{"compound": "LaNiCuIn5", "space_group": "Imm2", "method": "r²SCAN", "11 component of the elastic stiffness tensor in Voigt notation [GPa]": 122, "12 component of the elastic stiffness tensor in Voigt notation [GPa]": 55.0, "13 component of the elastic stiffness tensor in Voigt notation [GPa]": 41.5, "22 component of the elastic stiffness tensor in Voigt notation [GPa]": 138, "23 component of the elastic stiffness tensor in Voigt notation [GPa]": 64.4, "33 component of the elastic stiffness tensor in Voigt notation [GPa]": 108}
{"compound": "orthorhombic BeSeO3·H2O", "space_group": "P212121", "method": "r²SCAN", "44 component of the elastic stiffness tensor in Voigt notation [GPa]": 37.6, "55 component of the elastic stiffness tensor in Voigt notation [GPa]": 40.3, "66 component of the elastic stiffness tensor in Voigt notation [GPa]": 22.7}
{"compound": "monoclinic AgCaGe2O6", "space_group": "C2/c", "method": "r²SCAN", "46 component of the elastic stiffness tensor in Voigt notation [GPa]": -6.9}
{"compound": "triclinic MgO15V6", "space_group": "P1", "method": "r2SCAN+U", "44 component of the elastic stiffness tensor in Voigt notation [GPa]": 29.8, "55 component of the elastic stiffness tensor in Voigt notation [GPa]": 39.8, "66 component of the elastic stiffness tensor in Voigt notation [GPa]": 47.8, "14 component of the elastic stiffness tensor in Voigt notation [GPa]": -9.8, "15 component of the elastic stiffness tensor in Voigt notation [GPa]": 12.7, "16 component of the elastic stiffness tensor in Voigt notation [GPa]": 8.2}
{"compound": "SrLaMgTaO6", "space_group": "Pc", "method": "r²SCAN", "44 component of the elastic stiffness tensor in Voigt notation [GPa]": 99.0, "55 component of the elastic stiffness tensor in Voigt notation [GPa]": 94.1, "66 component of the elastic stiffness tensor in Voigt notation [GPa]": 71.6, "15 component of the elastic stiffness tensor in Voigt notation [GPa]": 2.6, "25 component of the elastic stiffness tensor in Voigt notation [GPa]": 0.2, "35 component of the elastic stiffness tensor in Voigt notation [GPa]": -0.7}
{"compound": "hexagonal Ba3C3CoN3", "space_group": "P63/m", "method": "r²SCAN", "11 component of the elastic stiffness tensor in Voigt notation [GPa]": 102, "12 component of the elastic stiffness tensor in Voigt notation [GPa]": 47.2, "13 component of the elastic stiffness tensor in Voigt notation [GPa]": 20.6, "33 component of the elastic stiffness tensor in Voigt notation [GPa]": 120, "44 component of the elastic stiffness tensor in Voigt notation [GPa]": 15.9}
{"compound": "Pd2IrSe6", "space_group": "C2/m", "method": "r2SCAN+rVV10", "11 component of the elastic stiffness tensor in Voigt notation [GPa]": 86.3, "12 component of the elastic stiffness tensor in Voigt notation [GPa]": 35.2, "13 component of the elastic stiffness tensor in Voigt notation [GPa]": 52.1, "22 component of the elastic stiffness tensor in Voigt notation [GPa]": 163, "23 component of the elastic stiffness tensor in Voigt notation [GPa]": 63.8, "33 component of the elastic stiffness tensor in Voigt notation [GPa]": 105}
{"compound": "monoclinic Ca3Rh4Sn2", "space_group": "C2/m", "method": "r²SCAN", "44 component of the elastic stiffness tensor in Voigt notation [GPa]": 33.2, "55 component of the elastic stiffness tensor in Voigt notation [GPa]": 27.1, "66 component of the elastic stiffness tensor in Voigt notation [GPa]": 25.3, "15 component of the elastic stiffness tensor in Voigt notation [GPa]": 0.7, "25 component of the elastic stiffness tensor in Voigt notation [GPa]": 8.3, "35 component of the elastic stiffness tensor in Voigt notation [GPa]": 17.6}
{"compound": "orthorhombic CdSTe4Zn4", "space_group": "Imm2", "method": "r2SCAN+rVV10", "44 component of the elastic stiffness tensor in Voigt notation [GPa]": 32.7, "55 component of the elastic stiffness tensor in Voigt notation [GPa]": 31.4, "66 component of the elastic stiffness tensor in Voigt notation [GPa]": 14.6}
{"compound": "monoclinic Ag2MgP2S6", "space_group": "C2/c", "method": "r²SCAN", "46 component of the elastic stiffness tensor in Voigt notation [GPa]": -0.2}
{"compound": "trigonal Mo3S4Se4W", "space_group": "P3m1", "method": "r2SCAN+rVV10", "11 component of the elastic stiffness tensor in Voigt notation [GPa]": 214, "12 component of the elastic stiffness tensor in Voigt notation [GPa]": 51.3, "13 component of the elastic stiffness tensor in Voigt notation [GPa]": 10.8, "33 component of the elastic stiffness tensor in Voigt notation [GPa]": 49.1, "44 component of the elastic stiffness tensor in Voigt notation [GPa]": 15.9, "14 component of the elastic stiffness tensor in Voigt notation [GPa]": 0.0}
{"compound": "tetragonal NbPd3Ti4", "space_group": "P4/mmm", "method": "r²SCAN", "11 component of the elastic stiffness tensor in Voigt notation [GPa]": 184, "12 component of the elastic stiffness tensor in Voigt notation [GPa]": 166, "13 component of the elastic stiffness tensor in Voigt notation [GPa]": 98.1, "33 component of the elastic stiffness tensor in Voigt notation [GPa]": 256, "44 component of the elastic stiffness tensor in Voigt notation [GPa]": 44.8, "66 component of the elastic stiffness tensor in Voigt notation [GPa]": 76.0}
{"compound": "V3O5F", "space_group": "Pmn21", "method": "r2SCAN+U", "44 component of the elastic stiffness tensor in Voigt notation [GPa]": 135, "55 component of the elastic stiffness tensor in Voigt notation [GPa]": 109, "66 component of the elastic stiffness tensor in Voigt notation [GPa]": 108}
{"compound": "triclinic titanium iodate", "space_group": "P-1", "method": "r²SCAN", "45 component of the elastic stiffness tensor in Voigt notation [GPa]": 8.6, "46 component of the elastic stiffness tensor in Voigt notation [GPa]": 8.8, "56 component of the elastic stiffness tensor in Voigt notation [GPa]": -7.5}
{"compound": "tetragonal MoSiTi2", "space_group": "P4/mmm", "method": "r²SCAN", "11 component of the elastic stiffness tensor in Voigt notation [GPa]": 289, "12 component of the elastic stiffness tensor in Voigt notation [GPa]": 103, "13 component of the elastic stiffness tensor in Voigt notation [GPa]": 136, "33 component of the elastic stiffness tensor in Voigt notation [GPa]": 259, "44 component of the elastic stiffness tensor in Voigt notation [GPa]": 132, "66 component of the elastic stiffness tensor in Voigt notation [GPa]": 65.7}
{"compound": "ZrNi9Sn2", "space_group": "P4/mmm", "method": "r²SCAN", "11 component of the elastic stiffness tensor in Voigt notation [GPa]": 272, "12 component of the elastic stiffness tensor in Voigt notation [GPa]": 141, "13 component of the elastic stiffness tensor in Voigt notation [GPa]": 146, "33 component of the elastic stiffness tensor in Voigt notation [GPa]": 267, "44 component of the elastic stiffness tensor in Voigt notation [GPa]": 112, "66 component of the elastic stiffness tensor in Voigt notation [GPa]": 106}
{"compound": "monoclinic IrP3Si3", "space_group": "P21", "method": "r²SCAN", "11 component of the elastic stiffness tensor in Voigt notation [GPa]": 304, "12 component of the elastic stiffness tensor in Voigt notation [GPa]": 41.6, "13 component of the elastic stiffness tensor in Voigt notation [GPa]": 77.1, "22 component of the elastic stiffness tensor in Voigt notation [GPa]": 326, "23 component of the elastic stiffness tensor in Voigt notation [GPa]": 61.2, "33 component of the elastic stiffness tensor in Voigt notation [GPa]": 309}
{"compound": "hexagonal PPtSr", "space_group": "P-6m2", "method": "r²SCAN", "11 component of the elastic stiffness tensor in Voigt notation [GPa]": 186, "12 component of the elastic stiffness tensor in Voigt notation [GPa]": 105, "13 component of the elastic stiffness tensor in Voigt notation [GPa]": 47.3, "33 component of the elastic stiffness tensor in Voigt notation [GPa]": 118, "44 component of the elastic stiffness tensor in Voigt notation [GPa]": 36.2}
{"compound": "Y8ZnIn3", "space_group": "P63mc", "method": "r²SCAN", "11 component of the elastic stiffness tensor in Voigt notation [GPa]": 89.7, "12 component of the elastic stiffness tensor in Voigt notation [GPa]": 49.8, "13 component of the elastic stiffness tensor in Voigt notation [GPa]": 34.7, "33 component of the elastic stiffness tensor in Voigt notation [GPa]": 85.3, "44 component of the elastic stiffness tensor in Voigt notation [GPa]": 34.6}
{"compound": "monoclinic yttrium oxyorthogermanate", "space_group": "C2/c", "method": "r²SCAN", "11 component of the elastic stiffness tensor in Voigt notation [GPa]": 202, "12 component of the elastic stiffness tensor in Voigt notation [GPa]": 63.4, "13 component of the elastic stiffness tensor in Voigt notation [GPa]": 70.4, "22 component of the elastic stiffness tensor in Voigt notation [GPa]": 161, "23 component of the elastic stiffness tensor in Voigt notation [GPa]": 10.8, "33 component of the elastic stiffness tensor in Voigt notation [GPa]": 145}
{"compound": "orthorhombic Ca5F2N4Ta", "space_group": "Amm2", "method": "r²SCAN", "11 component of the elastic stiffness tensor in Voigt notation [GPa]": 129, "12 component of the elastic stiffness tensor in Voigt notation [GPa]": 49.8, "13 component of the elastic stiffness tensor in Voigt notation [GPa]": 22.8, "22 component of the elastic stiffness tensor in Voigt notation [GPa]": 120, "23 component of the elastic stiffness tensor in Voigt notation [GPa]": 41.7, "33 component of the elastic stiffness tensor in Voigt notation [GPa]": 169}
{"compound": "monoclinic AgBa2BiO6", "space_group": "C2/m", "method": "r²SCAN", "11 component of the elastic stiffness tensor in Voigt notation [GPa]": 101, "12 component of the elastic stiffness tensor in Voigt notation [GPa]": 71.2, "13 component of the elastic stiffness tensor in Voigt notation [GPa]": 52.5, "22 component of the elastic stiffness tensor in Voigt notation [GPa]": 195, "23 component of the elastic stiffness tensor in Voigt notation [GPa]": 80.7, "33 component of the elastic stiffness tensor in Voigt notation [GPa]": 197}
{"compound": "orthorhombic Ni2S2Y7", "space_group": "Imm2", "method": "r²SCAN", "44 component of the elastic stiffness tensor in Voigt notation [GPa]": 27.2, "55 component of the elastic stiffness tensor in Voigt notation [GPa]": 40.9, "66 component of the elastic stiffness tensor in Voigt notation [GPa]": 41.4}
{"compound": "SrGa2Si2O8", "space_group": "C2/c", "method": "r²SCAN", "46 component of the elastic stiffness tensor in Voigt notation [GPa]": 5.1}